Computed values

| Crystal | System | Method | Remark | Result |
|---|---|---|---|---|
| the reaction AlHCl2* → AlHCl* + Cl* on Ru(0001) | - | r2SCAN+rVV10//rev-vdW-DF2 | the same calculation in rev-vdW-DF2 missed its lab check; the saddle is mainly another motion than the bond's breaking | reaction barrier measured from the adsorbed reactant 0.07 eV; transition-state level on the energy profile, with the gas-phase reactant as zero -3.28 eV |
| reaction Rh(CH3CH(CH2)CH3)F2* → Rh(CH3CH(CH2)CH3)F* + F* on Al/Rh-terminated RhAl(110) | - | RPBE//rev-vdW-DF2 | further bonds break past the saddle | reaction barrier measured from the adsorbed reactant 0.51 eV |
| loss of one I atom from adsorbed SiHI to the surface, forming SiH* and I*, on Si-terminated CoSi2(111) | - | r2SCAN+rVV10//rev-vdW-DF2 | the same calculation in rev-vdW-DF2 missed its lab check | reaction barrier measured from the adsorbed reactant 0.32 eV |
| decomposition of surface-bound COOH to surface-bound CO2 and hydrogen adatom on Co(0001) | - | r2SCAN+rVV10//rev-vdW-DF2 | the same calculation in rev-vdW-DF2 missed its lab check | reaction barrier measured from the adsorbed reactant 1.16 eV |
| reaction Ti(CH2)* → Ti* + CH2* on N/Ti-terminated TiN(100) | - | optB88-vdW//rev-vdW-DF2 | the same calculation in rev-vdW-DF2 missed its lab check | reaction barrier measured from the adsorbed reactant 1.88 eV |
| the reaction NO* → N* + O* on Si-terminated IrSi(011) (axes b < a < c) | - | optB88-vdW//rev-vdW-DF2 | the same calculation in rev-vdW-DF2 missed its lab check | reaction barrier measured from the adsorbed reactant 0.44 eV |
| *CH3N(CH3)CH2CH2NCH3 → *CH3N(CH3)CH2CHNCH3 + *H on the Ni/Si-terminated NiSi(111) facet | - | rev-vdW-DF2 | this method missed its lab check | reaction barrier measured from the adsorbed reactant 1.18 eV |
| reaction Rh(Me-amd)(CO)2* → Rh(Me-amd)(CO)* + CO* on Si-terminated MnP-type RhSi(011) (axes b < a < c) | Me-amd: N,N'-dimethylacetamidinate | optB88-vdW//rev-vdW-DF2 | the same calculation in rev-vdW-DF2 missed its lab check; the saddle has no imaginary mode on a rigid slab | reaction barrier measured from the adsorbed reactant 0.71 eV; transition-state level on the energy profile, with the gas-phase reactant as zero -2.90 eV |
| *CH3CCHC → *CH2CCHC + *H on the Al/Ir-terminated IrAl(110) facet | - | rev-vdW-DF2 | this method missed its lab check | reaction barrier measured from the adsorbed reactant 0.64 eV |
| decomposition of surface-bound CH3O to surface-bound CH3 and oxygen adatom on Rh(111) | - | rev-vdW-DF2 | this method missed its lab check | reaction barrier measured from the adsorbed reactant 1.33 eV |
| SiF2N(CH3)2* → N(CH3)2* + SiF2* on Si-terminated Mo3Si(110) | - | r2SCAN+rVV10//rev-vdW-DF2 | the same calculation in rev-vdW-DF2 missed its lab check | reaction barrier measured from the adsorbed reactant 0.97 eV |
| reaction AlCpI* → Al(Cp)* + I* on Al-terminated θ-CuAl2(001) | - | rev-vdW-DF2 | this method missed its lab check; the saddle has no imaginary mode on a rigid slab | reaction barrier measured from the adsorbed reactant 0.30 eV |